At the PET-OMAD-S (machine-learned potential) level, a Te atom occupying a P lattice site (Te_P) in antifluorite diiridium phosphide (1 out of 8) shows a substitution energy of 3.6 eV.

According to rSCAN, C substituting for Ge (site 4 of 5) in SiGe7 [Amm2] (1 in 28) (remark: doubtful: it includes the strain energy of another functional's geometry) has a substitution energy of 2.2 eV.

According to MACE-MPA-0+D3(BJ) (machine-learned potential), Zn substituting for Ga (site 4 of 4) in Ga4Te3S [P1] (1 in 16) has a substitution energy of 0.4 eV.

At the GGA-PBE level, a La atom occupying a Hf lattice site (La_Hf) in HfSnS₂Se₂ [Pm, monoclinic] (1 out of 4) (remark: doubtful: it includes the strain energy of another functional's geometry) shows a substitution energy of 0.4 eV.

At the GGA-PBEsol level, a Zn atom occupying an Al lattice site (Zn_Al) (next to 8 Al, 2 Nb and 2 Ta) in TaNbAl₆ [C2/m, monoclinic] (1 out of 18) shows a substitution energy of 0.3 eV.

At the GGA-PBEsol level, a B atom occupying a Ge lattice site (B_Ge) in chalcopyrite CaGeN₂ (1 out of 8) shows a substitution energy of 1.0 eV.

At the SevenNet-0 (machine-learned potential) level, a Ge atom occupying a Ga lattice site (Ge_Ga) in ScInGaN₃ [P3m1, trigonal] (1 out of 4) shows a substitution energy of 0.4 eV.

At the WC level, a Li atom occupying a Ni lattice site (Li_Ni) in NiAgCu₂Al₂ [P4mm, tetragonal] (1 out of 4) (remark: doubtful: it includes the strain energy of another functional's geometry) shows a substitution energy of 0.5 eV.

According to GGA-PBEsol, an I atom occupying a S lattice site (I_S) in CdBe₃SSe₃ [R3m, rhombohedral] (1 out of 4) has a substitution energy of 2.8 eV.

At the vdW-DF2 level, a Ga atom occupying a Zn lattice site (Ga_Zn) (site 1 of 2) in MgZnTe₂ [R3m, rhombohedral] (1 out of 8) (remark: doubtful: it includes the strain energy of another functional's geometry) shows a substitution energy of 0.7 eV.

At the rVV10 level, a Bi atom occupying a Sn lattice site (Bi_Sn) in SnPtSe₄ [P3̄m1, trigonal] (1 out of 4) shows a substitution energy of 0.5 eV.

According to PET-OMat-S (machine-learned potential), a P atom occupying a S lattice site (P_S) in lithium sulfide (Li₂S) [Immm, orthorhombic] (1-in-8 doping, with +3.6% equibiaxial strain parallel to (110)) has a substitution energy of 3.2 eV.

At the GGA-PBE level, Nb substituting for Sn (site 1 of 3) in Sn3GeSi2N8 [Pm] (1 in 6) shows a substitution energy of -1.9 eV.

According to RPBE, Lu substituting for Y in a sheet of YCI (1 in 8) (remark: doubtful: it includes the strain energy of another functional's geometry) has a substitution energy of 0.2 eV.

At the MACE-MPA-0 (machine-learned potential) level, a Fe atom occupying a Co lattice site (Fe_Co) (12-fold site) in Mn₂Co₂₁B₆ [Fm3̄m, cubic] (1 out of 21) shows a substitution energy of 0.0 eV.

According to MACE-MPA-0 (machine-learned potential), a Sb atom occupying a S lattice site (Sb_S) (next to 4 Cd) in Cd₅ZnS₃Se₃ [P3m1, trigonal] (1 out of 9) has a substitution energy of 1.7 eV.

According to GGA-PBE, a Se atom occupying a Cl lattice site (Se_Cl) in B2 cesium chloride (1 out of 16) has a substitution energy of 3.2 eV.

At the SevenNet-0 (machine-learned potential) level, a Hg atom occupying a Cd lattice site (Hg_Cd) in SrCdPI [Pmm2, orthorhombic] (1 out of 8) shows a substitution energy of 0.1 eV.

At the PET-OMat-S (machine-learned potential) level, a Te atom occupying an As lattice site (Te_As) in gallium arsenide (GaAs) (1 out of 16) shows a substitution energy of 0.3 eV.

At the PBE+D3(BJ) level, Cl substituting for Te (6-fold site) in Sb2SeTe2 [C2/m] (1 in 12) shows a substitution energy of -0.4 eV.

According to GGA-PBEsol, a Se atom occupying a Br lattice site (Se_Br) (site 2 of 2) in cesium tetrafluorobromate (CsBrF₄) [C2/m, monoclinic] (1 out of 4) has a substitution energy of -1.5 eV.

According to GGA-PBE, a C atom occupying a N lattice site (C_N) (site 1 of 2) in beta-silicon nitride [P6₃/m, hexagonal] (1 out of 16) has a substitution energy of 3.4 eV.

According to r2SCAN meta-GGA, an Ag atom occupying a Ti lattice site (Ag_Ti) (site 1 of 3) in TaTi₃Si₄ [Pmmm, orthorhombic] (1 out of 12) (remark: doubtful: it includes the strain energy of another functional's geometry) has a substitution energy of 2.5 eV.

At the r2SCAN meta-GGA level, an Al atom occupying a Si lattice site (Al_Si) (site 1 of 4) in GeSi₂N₄ [Pm, monoclinic] (1 out of 12) (remark: doubtful: it includes the strain energy of another functional's geometry) shows a substitution energy of 1.2 eV.